* substitutional In at the Si site 1.9 Å below the Co/Si-terminated CoSi₂(110) surface: rev-vdW-DF2 height h of In above the top atoms of the bare surface -1.77 Å, In off-centering distance 0.10 Å, r(In–nearest Co) 2.48 Å, r(In–nearest Si) 2.69 Å, atoms-in-molecules (AIM) charge of indium 0.48 e, largest shift in a host atom's position 0.29 Å
* In substituting for one Si atom in the outermost layer of the Mo/Si-terminated tetragonal MoSi₂(110) surface, indium relaxes away from the ideal site: rev-vdW-DF2 height h of In above the top atoms of the bare surface 0.94 Å, In off-centering distance 0.94 Å, r(In–nearest Si) 2.75 Å, r(In–nearest Mo) 2.89 Å, atoms-in-molecules (AIM) charge of indium 0.16 e, largest shift in a host atom's position 0.10 Å
* substitutional In at the Al site 4.2 Å below the Al/Ru-terminated RuAl(110) surface: rev-vdW-DF2 height h of In above the top atoms of the bare surface -4.19 Å, In off-centering distance 0.03 Å, r(In–nearest Ru) 2.65 Å, r(In–nearest Al) 2.99 Å, atoms-in-molecules (AIM) charge of indium 0.44 e, largest shift in a host atom's position 0.11 Å
* Mo(111) slab with a single In-for-Mo substitution at 5.2 Å depth: rev-vdW-DF2 height h of In above the top atoms of the bare surface -5.08 Å, In off-centering distance 0.12 Å, r(In–nearest Mo) 2.76 Å, atoms-in-molecules (AIM) charge of indium -0.10 e, largest shift in a host atom's position 0.15 Å